First-principles data

## Ba2CeFe2O6 (space group #166)
r2SCAN+U results
density-of-states mass of conduction electrons: 29 mₑ
electron effective density of states (Nc) at 300 K: 4e+21 per cm³
separation between the lowest conduction band and the next one of the same spin: 0.04 eV
effective mass of holes: 4.2 mₑ
valence-band density-of-states effective mass: 3.8 mₑ
VB effective density of states at 300 K: 1.8e+20 per cm³

## C9H18O5 (space group #4)
r2SCAN+rVV10 results
density-of-states mass of conduction electrons: 2.7 mₑ
electron effective density of states (Nc) at 300 K: 1.1e+20 per cm³
splitting between the lowest and second-lowest conduction bands: 0.00 eV
effective mass of holes: 7.1 mₑ
valence-band density-of-states effective mass: 5.8 mₑ
VB effective density of states at 300 K: 3.5e+20 per cm³

## C3H3IO2 (space group #64)
r2SCAN+rVV10 results
density-of-states mass of conduction electrons: 2.0 mₑ
electron effective density of states (Nc) at 300 K: 7.2e+19 per cm³
splitting between the lowest and second-lowest conduction bands: 0.00 eV
effective mass of holes: 4.2 mₑ
valence-band density-of-states effective mass: 11 mₑ
VB effective density of states at 300 K: 8.8e+20 per cm³

## C12H10Cl2N2 (space group #2)
r2SCAN+rVV10 results
density-of-states mass of conduction electrons: 8.6 mₑ
electron effective density of states (Nc) at 300 K: 6.3e+20 per cm³
splitting between the lowest and second-lowest conduction bands: 0.18 eV
effective mass of holes: 5.7 mₑ
valence-band density-of-states effective mass: 7.8 mₑ
VB effective density of states at 300 K: 5.5e+20 per cm³

## CaIrBr6 (space group C2/m)
r2SCAN+rVV10 results
density-of-states mass of conduction electrons: 3.5 mₑ
electron effective density of states (Nc) at 300 K: 1.6e+20 per cm³
separation between the lowest conduction band and the next one of the same spin: 1.85 eV
energy offset to the CBM of the other spin channel: 1.72 eV
effective mass of holes: 4.4 mₑ
valence-band density-of-states effective mass: 3.7 mₑ

## La2MgNiO6 (space group #148)
r2SCAN+U results
density-of-states mass of conduction electrons: 2.8 mₑ
electron effective density of states (Nc) at 300 K: 1.2e+20 per cm³
splitting between the lowest and second-lowest conduction bands: 0.69 eV
effective mass of holes: 2.7 mₑ
valence-band density-of-states effective mass: 2.9 mₑ
VB effective density of states at 300 K: 1.2e+20 per cm³

## F5FrGe (space group #74)
r2SCAN meta-GGA results
density-of-states mass of conduction electrons: 0.58 mₑ
electron effective density of states (Nc) at 300 K: 1.1e+19 per cm³
splitting between the lowest and second-lowest conduction bands: 2.59 eV
effective mass of holes: 13 mₑ
valence-band density-of-states effective mass: 15 mₑ
VB effective density of states at 300 K: 1.4e+21 per cm³

## BiCoO(AsO4) (space group P-1)
r2SCAN+U results
density-of-states mass of conduction electrons: 2.2 mₑ
electron effective density of states (Nc) at 300 K: 8.1e+19 per cm³
separation between the lowest conduction band and the next one of the same spin: 0.14 eV
effective mass of holes: 7.0 mₑ
valence-band density-of-states effective mass: 5.6 mₑ
VB effective density of states at 300 K: 3.4e+20 per cm³

## SnS (tin monosulfide) (space group #83)
r2SCAN+rVV10 results
density-of-states mass of conduction electrons: 1.3 mₑ
electron effective density of states (Nc) at 300 K: 3.9e+19 per cm³
splitting between the lowest and second-lowest conduction bands: 0.62 eV
effective mass of holes: 2.1 mₑ
valence-band density-of-states effective mass: 3.2 mₑ
VB effective density of states at 300 K: 1.4e+20 per cm³
experiment: SnS (orthorhombic, Pnma): hole mass 0.95 m_e (density-of-states)

## NaAc2TaO6 (space group P21/c)
r2SCAN meta-GGA results
density-of-states mass of conduction electrons: 2.5 mₑ
electron effective density of states (Nc) at 300 K: 1e+20 per cm³
splitting between the lowest and second-lowest conduction bands: 0.04 eV
effective mass of holes: 4.5 mₑ
valence-band density-of-states effective mass: 8.7 mₑ
VB effective density of states at 300 K: 6.4e+20 per cm³

## C2H3InO5 (space group I-42d)
r2SCAN+rVV10 results
density-of-states mass of conduction electrons: 3.4 mₑ
electron effective density of states (Nc) at 300 K: 1.6e+20 per cm³
splitting between the lowest and second-lowest conduction bands: 0.00 eV
effective mass of holes: 3.6 mₑ
valence-band density-of-states effective mass: 5.6 mₑ
VB effective density of states at 300 K: 3.3e+20 per cm³

## BaSiH6 (space group R-3m)
r2SCAN meta-GGA results
density-of-states mass of conduction electrons: 0.48 mₑ
electron effective density of states (Nc) at 300 K: 8.3e+18 per cm³
splitting between the lowest and second-lowest conduction bands: 0.86 eV
effective mass of holes: 1.0 mₑ
valence-band density-of-states effective mass: 3.6 mₑ
VB effective density of states at 300 K: 1.7e+20 per cm³

## Br8CsRbV2 (space group #148)
r2SCAN+U+rVV10 results
density-of-states mass of conduction electrons: 6.9 mₑ
electron effective density of states (Nc) at 300 K: 4.5e+20 per cm³
separation between the lowest conduction band and the next one of the same spin: 0.01 eV
energy offset to the CBM of the other spin channel: 0.96 eV
effective mass of holes: 8.2 mₑ
valence-band density-of-states effective mass: 7.8 mₑ

## Bi2CdO6Tc (space group #146)
r2SCAN meta-GGA results
density-of-states mass of conduction electrons: 0.86 mₑ
electron effective density of states (Nc) at 300 K: 2e+19 per cm³
separation between the lowest conduction band and the next one of the same spin: 0.03 eV
effective mass of holes: 5.1 mₑ
valence-band density-of-states effective mass: 5.0 mₑ
VB effective density of states at 300 K: 2.8e+20 per cm³

## Na5O6Pu (space group #12)
r2SCAN meta-GGA results
density-of-states mass of conduction electrons: 5.7 mₑ
electron effective density of states (Nc) at 300 K: 3.4e+20 per cm³
separation between the lowest conduction band and the next one of the same spin: 0.02 eV
energy offset to the CBM of the other spin channel: 0.16 eV
effective mass of holes: 4.4 mₑ
valence-band density-of-states effective mass: 5.1 mₑ

## Bi5Ru2O12 (space group C2/m)
r2SCAN meta-GGA results
density-of-states mass of conduction electrons: 3.7 mₑ
electron effective density of states (Nc) at 300 K: 1.8e+20 per cm³
separation between the lowest conduction band and the next one of the same spin: 0.11 eV
effective mass of holes: 2.4 mₑ
valence-band density-of-states effective mass: 4.9 mₑ
VB effective density of states at 300 K: 2.7e+20 per cm³